DFT results

Formula  Symmetry  System  Theory  Lattice constant a [Å]  Lattice constant b [Å]  Lattice constant c [Å]  Mean distance from the doped site to its 5 nearest neighbours [Å]  Change in volume per atom [%]
SrRh2Zn2  Fmmm  In substituting for Zn (5-fold site), 1 in 12  r²SCAN  6.047  6.051  21.02  2.668  1.861